vdW-DF-C09 gives Sc$_3$In$_2$N$_5$ [R$\bar{3}$m] (-1% axial strain in the [0001] direction) a mean electron effective mass of 0.37 electron masses.
DFT (PBEsol) gives Cs$_2$Pb$_2$Cl$_3$I$_3$ [Pmm2] (1 GPa) a mean electron effective mass of 0.24 electron masses.
r2SCAN+rVV10 predicts that an atomically thin sheet of Zr$_2$S$_3$Se (lattice fixed to that of Sn$_2$S$_3$Se) has a mean electron effective mass of 0.50 electron masses.
PBEsol+D3 predicts that MgCdZn$_2$O$_4$ [Amm2] has a mean electron effective mass of 0.18 electron masses.
DFT-LDA gives SnSi5C6 [P31m] a mean electron effective mass of 0.39 electron masses.
DFT-LDA gives Sc$_2$O$_2$Se [I$\bar{4}$m2] a mean electron effective mass of 0.21 electron masses.
RPBE predicts that KCrO2 [C2/m] has a mean electron effective mass of 2.10 electron masses.
rSCAN predicts that Ge$_2$ScSbTe$_5$ [Cm] has a mean electron effective mass of 0.11 electron masses.
r2SCAN meta-GGA gives NaAuRe$_2$O$_8$ [I$\bar{4}$] (1.5 GPa) a mean electron effective mass of 0.84 electron masses.
RPBE gives Sn$_3$SiC$_4$ [P$\bar{4}$3m] (remark: doubtful: the k-points may have missed a band edge, or a crossing of bands) a mean electron effective mass of 0.58 electron masses.
rVV10 gives 2H-tungsten diselenide [P6$_3$/mmc] (under biaxial strain of -1% in the (0001) plane) a mean electron effective mass of 0.48 electron masses.
DFT (PBE) predicts that Mg$_2$SnGeO$_6$ [R3] (+2% strain along [11$\bar{2}$0], no Poisson relaxation) has a mean electron effective mass of 0.29 electron masses.
DFT (PBE) predicts that Sc3Ga2AlN6 [Cm] has a mean electron effective mass of 0.32 electron masses.
DFT (PBEsol) gives KScSn$_2$O$_6$ [P4/mmm] a mean electron effective mass of 0.23 electron masses.
optB88-vdW predicts that HfZrTi$_2$S$_8$ [P3m1] (remark: doubtful: the gap is so narrow that the bands may be inverted) has a mean electron effective mass of 0.84 electron masses.
DFT (PBE) predicts that AlGaP2 [P3m1] (remark: doubtful: the k-points may have missed a band edge, or a crossing of bands) has a mean electron effective mass of 0.15 electron masses.
DFT (PBE) predicts that YTaO4 [Cmmm] (remark: doubtful) has a mean electron effective mass of 0.90 electron masses.
Experiment gives ZnTe (cubic (Td), F-43m) an electron mass of 0.12 m_e (single crystal). r2SCAN meta-GGA gives zinc telluride (ZnTe) [P6$_3$mc] a mean electron effective mass of 0.11 electron masses.
DFT (PBEsol) predicts that CuAu-ordered Ga$_2$PAs [P$\bar{4}$m2] has a mean electron effective mass of 0.07 electron masses.
DFT (PBEsol) predicts that Ge$_4$S$_2$SeTe [Cm] (+3% strain along [001], no Poisson relaxation) (remark: doubtful: the gap is so narrow that the bands may be inverted) has a mean electron effective mass of 0.15 electron masses.
DFT-LDA gives ZrSn$_2$GeSi$_2$N$_8$ [Pm] a mean electron effective mass of 0.32 electron masses.
DFT (PBE) predicts that Ca$_2$ZrTiO$_6$ [P4/mmm] (remark: doubtful) has a mean electron effective mass of 0.67 electron masses.
DFT (PBEsol) predicts that NaCaSb [P4/nmm] has a mean electron effective mass of 0.45 electron masses.
WC predicts that Na$_2$TaNbO$_6$ [Pmm2] (remark: doubtful) has a mean electron effective mass of 0.41 electron masses.
revPBE+D3(BJ) gives 2H-aluminum nitride (+1% equibiaxial strain in (10$\bar{1}$0), other strain components zero) a mean electron effective mass of 0.32 electron masses.
PBE+D3(BJ) gives CdZnP$_2$S$_6$ [C2] (under biaxial strain of +1% in the (001) plane) a mean electron effective mass of 0.28 electron masses.
DFT (PBE) predicts that Mg2ZnO3 [P-3m1] has a mean electron effective mass of 0.30 electron masses.
DFT (PBEsol) predicts that TiMoN2O2 [C2/m] (+1% biaxial strain in the (010) plane, other dimensions held) has a mean electron effective mass of 0.89 electron masses.
DFT (PBE) predicts that Sc$_2$AlN$_3$ [C2/m] has a mean electron effective mass of 0.30 electron masses.
DFT (PBEsol) gives antifluorite dimagnesium carbide (-2.4% axial strain in the [001] direction) a mean electron effective mass of 0.26 electron masses.
DFT (PBE) predicts that MgHfSi2O7 [C2] has a mean electron effective mass of 0.62 electron masses.
DFT (PBE) gives YScGaN$_3$ [P3m1] a mean electron effective mass of 0.37 electron masses.